Simulation summary

1. Y2OS2 (P21/c): r2SCAN meta-GGA √⟨u_a²⟩ of Y at 298 K 0.078 Å, b-axis RMS displacement of Y at 298 K 0.075 Å, root-mean-square displacement of yttrium along the c axis at 298 K 0.076 Å, √⟨u_a²⟩ of O at 298 K 0.079 Å, b-axis RMS displacement of O at 298 K 0.078 Å, root-mean-square displacement of oxygen along the c axis at 298 K 0.079 Å
2. Hf1 O6 Sr4 (R-3c): r2SCAN meta-GGA root-mean-square displacement of strontium along the c axis at 298 K 0.081 Å, rms displacement of Sr perpendicular to c at 298 K 0.088 Å, root-mean-square displacement of hafnium along the c axis at 298 K 0.058 Å, rms displacement of Hf perpendicular to c at 298 K 0.067 Å, root-mean-square displacement of oxygen along the c axis at 298 K 0.084 Å, rms displacement of O perpendicular to c at 298 K 0.095 Å
3. Ca2 Co1 F6 (P2_1/c): r2SCAN+U √⟨u_a²⟩ of F at 298 K 0.114 Å, b-axis RMS displacement of F at 298 K 0.111 Å, root-mean-square displacement of fluorine along the c axis at 298 K 0.117 Å
4. Ca1 Zn1 (Cmcm): r2SCAN meta-GGA √⟨u_a²⟩ of Ca at 298 K 0.125 Å, b-axis RMS displacement of Ca at 298 K 0.123 Å, root-mean-square displacement of calcium along the c axis at 298 K 0.124 Å, √⟨u_a²⟩ of Zn at 298 K 0.141 Å, b-axis RMS displacement of Zn at 298 K 0.130 Å, root-mean-square displacement of zinc along the c axis at 298 K 0.112 Å